| Crystal | Symmetry | Case | Functional | Result |
|---|---|---|---|---|
| MgCdTe2 | P-4m2, tetragonal | - | DFT-LDA | calculated energy gap 1.27 eV |
| GeSi3 | P-4m2, tetragonal | (110) biaxial strain, ε = +3.6% | r²SCAN | a-axis lattice constant 3.905 Å; c-axis lattice parameter 5.684 Å; theoretical density 3.012 g/cm^3; average nearest-neighbor distance ⟨dNN⟩ 2.406 Å; minimum distance from Ge to its nearest neighbors 2.432 Å; distance from Ge to its farthest first-shell neighbor 2.432 Å |